DFT results

At the hybrid DFT (HSE06) level, CaB4O6F2 (P-1) shows a high-frequency dielectric constant of 2.20, a refraction index of 1.48, an optical birefringence of 0.121, a reflectivity below the band gap of 0.038 and an optical polarizability of 10.4 Å³ per formula unit.
According to HSE06 + spin-orbit coupling, holes in the valence band of Na₃BiO₄ (P2/c, No. 13) has a max. power factor/τ (T = 300 K) of 9.5 ×10¹⁰ W/(m K² s), a max. power factor/τ (T = 600 K) of 15 ×10¹⁰ W/(m K² s) and a max. power factor/τ (T = 900 K) of 16 ×10¹⁰ W/(m K² s).
At the PBEsol + spin-orbit coupling level, TiPt₅Ga (P4/mmm, No. 123) shows an unscreened plasma energy ħω_pl of 3.6 eV, an rms Fermi velocity of 0.45 ×10⁶ m/s, a density of states at the Fermi level for both spins of 0.39 per eV per atom, an electron-phonon coupling strength of 0.18, an electron–phonon transport coupling constant λ_tr of 0.19 and a median phonon energy weighted by α_tr²F(ω)/ω of 13 meV.
According to r2SCAN+rVV10, InCrSe3 (Pnma) has a vibrational Helmholtz energy A_vib at 50 K of 29 meV/atom, a vibrational Helmholtz energy A_vib at 100 K of 24 meV/atom, a vibrational Helmholtz energy A_vib at 200 K of 3 meV/atom, a vibrational Helmholtz energy A_vib at 298 K of -29 meV/atom, a vibrational Helmholtz energy A_vib at 600 K of -171 meV/atom and a vibrational Helmholtz energy A_vib at 1000 K of -419 meV/atom.
At the DFT (r2SCAN) level, CaPtP2O7 (Imma) shows a low-frequency dielectric constant of 9.4.
According to DFT (r2SCAN), CuBe2GaS4 (I-42m) (at 600 K) has a lattice contribution to the thermal conductivity of 8.4 W/(m·K), a lattice contribution to thermal conductivity in the isotopically pure limit of 8.4 W/(m·K), a κ_ph with boundary scattering for 100 nm grains of 4.9 W/(m·K), a lattice heat diffusivity of 3.5 mm²/s, an isochoric heat capacity per unit volume of 2.39 MJ/(m³ K) and an anharmonic phonon line width in % of frequency (heat-capacity-weighted average) of 2.0.
According to DFT (r2SCAN), SrGaSbO (P6₃mc, No. 186) (remark: without LO-TO splitting) has a highest phonon wavenumber at q = 0 (without LO–TO splitting) of 619 cm^-1.
According to DFT (r2SCAN), SrSi(BO3)2 (R-3) (at 300 K) has a wavenumber below which vibrational modes carry 50% of the heat current of 82 cm^-1 and a wavenumber below which vibrational modes carry 90% of the heat current of 383 cm^-1.
At the DFT (r2SCAN) level, SrHgO2 (R-3m) (at 300 K) shows an a-axis lattice thermal conductivity of a single 100 nm grain of 5.3 W/(m·K), an intragrain lattice thermal conductivity along b for a grain size of 100 nm of 5.3 W/(m·K) and a κ_L ∥ c (within one 100 nm grain) of 8.7 W/(m·K).
At the DFT (r2SCAN) level, Be₅Te₃Se₂ (I4̄m2, No. 119) (absolute temperature 300 K) shows a lattice contribution to the thermal conductivity of 35 W/(m·K), a lattice contribution to thermal conductivity in the isotopically pure limit of 48 W/(m·K), a κ_ph with boundary scattering for 100 nm grains of 15 W/(m·K), a lattice heat diffusivity of 21 mm²/s, an isochoric heat capacity per unit volume of 1.67 MJ/(m³ K) and an anharmonic phonon line width in % of frequency (heat-capacity-weighted average) of 0.37.
According to DFT (r2SCAN), LaAu₂F₈ (I422, No. 97) (remark: has imaginary modes; may be too low, without LO-TO splitting) has a high-frequency edge of the phonon DOS of 563 cm^-1.
At the HSE06 + spin-orbit coupling level, holes in the valence band of Pb₂OF₂ (P4₂/nmc, No. 137) shows a max. power factor/τ (T = 300 K) of 15 ×10¹⁰ W/(m K² s), a max. power factor/τ (T = 600 K) of 22 ×10¹⁰ W/(m K² s) and a max. power factor/τ (T = 900 K) of 23 ×10¹⁰ W/(m K² s).